First-principles data

Within DFT-r2SCAN, NiRh5Pt6 in Immm is found to have a V/N of 14 A^3/atom.
Within r²SCAN+U, F6LiMn2Na in R3 is found to have a Curie temperature TC of 51 K, a magnetic ordering temperature in the mean-field approximation of 70 K, a TCW of -69 K and a bandwidth of the spin-wave dispersion of 7.3 meV.
Ti3PdZn4 in P4/mmm was studied in DFT-r2SCAN, where its modulus of rigidity (G) equals 46.4 GPa, its elastic modulus (E) equals 124 GPa, its Poisson's ratio ν equals 0.33, its calculated density equals 7.06 g/cm^3, its bulk modulus B equals 125 GPa and its AU equals 7.4.
In2MoPt9 in P4/mmm was studied in DFT-r2SCAN, where its heat of formation equals -0.4 eV per atom.
CdCl8In6 in R-3 was studied in r²SCAN+rVV10 shifted to the HSE06 gap, where its n∞ equals 2.21, its electronic contribution to the dielectric constant equals 4.90, its index of refraction at 589 nm equals 2.38, its long-wavelength birefringence equals 0.075, its Δn(589 nm) equals 0.135 and its Abbe number equals 8.9.
Within DFT-r2SCAN, O5PPdSr in C2/c is found to have an average QTAIM charge of Sr of 1.69 e, an average QTAIM charge of Pd of 1.20 e, an average QTAIM charge of P of 3.86 e and an average QTAIM charge of O of -1.35 e.
Ba4Bi3CuO12 in Im-3m was studied in DFT-r2SCAN, where its μ_0M_s equals 0.019 T and its spin polarization at EF equals -73 %.
BiO12Y6 in R-3 was studied in DFT-r2SCAN, where its modulus of rigidity (G) equals 72.7 GPa, its elastic modulus (E) equals 188 GPa, its Poisson's ratio ν equals 0.29, its calculated density equals 5.86 g/cm^3, its bulk modulus B equals 153 GPa and its AU equals 0.05.